We ran DFT-r2SCAN on monoclinic (PCl3)(P4O9) (Cm, #8) and found that its volume is 19.6 Å³/atom.
When orthorhombic Ti2TcSi6 (C222, #21) is calculated with DFT-r2SCAN, the density is 4.96 g/cm³, the energy above competing phases is 24 meV/atom, the cohesive energy is 5.36 eV/atom and the states at Fermi level is 0.34 per eV per atom.
We ran DFT-r2SCAN on K3Pb2F11 (I4/mmm) and found that its volume is 18.7 Å³/atom.
We ran DFT-r2SCAN on trigonal Ce2ZrO6 (P-3m1, #164) and found that its formation energy is -3.68 eV/atom.
We ran DFT-r2SCAN on monoclinic RbNiGeO4 (P2_1/m, #11) and found that its largest atomic moment is 0.84 μB, its magnetisation is 0.12 T and its lead of parallel spins over the best other order is 0.0 meV per magnetic atom.
When orthorhombic Cs2Cu2HfTe4 (C222, #21) is calculated with DFT-HSE06, the theoretical least direct gap is 2.47 eV.
We ran DFT-r2SCAN on Rh2B (Pnma) and found that its magnetic moment is 0.00 μB/atom.
We ran DFT-r2SCAN on cubic LiNi3H4 (Pm-3n, #223) and found that its volume is 6.7 Å³/atom.
When monoclinic CaCo3(P2O7)2 (P2_1/c, #14) is calculated with r²SCAN+U, the bulk modulus is 102 GPa.
We ran DFT-r2SCAN on tetragonal Mg4Ag5Cd (P4/mmm, #123) and found that its magnetic moment is 0.00 μB/atom.
When hexagonal La8Ni8I3 (P-6m2, #187) is calculated with DFT-r2SCAN, the magnetic moment is 0.03 μB/atom.
We ran r²SCAN+rVV10 on orthorhombic Zr2IBr3 (Pmn2_1, #31) and found that its volume is 27.5 Å³/atom.
When a trigonal Sc4Ag2ZnSn2(0001) slab (P-3m1, #164) is calculated with DFT-r2SCAN, the surface energy is 0.93 J/m2.
When triclinic GeBPO6 (P1, #1) is calculated with DFT-HSE06, the volume is 11.0 Å³/atom.
We ran DFT-r2SCAN on orthorhombic MgInAlF6 (Imma, #74) (non-spin-polarized) and found that its formation energy is -3.41 eV/atom.
We ran DFT-PBE on Ti2ZnB2 (Cmmm) and found that its shear modulus is 141 GPa and its Young's modulus is 330 GPa.